Simulation summary

Crystal, Symmetry, Theory, Enthalpy of formation [eV per atom]
calcium magnesium carbide (Ca₇MgC₁₆), "Fmmm, #69", r²SCAN, -0.1
ordered Hf₀.₂₅Zr₀.₅Ti₀.₂₅S₂, "C222, #21", SevenNet-l3i5 (machine-learned potential), -1.4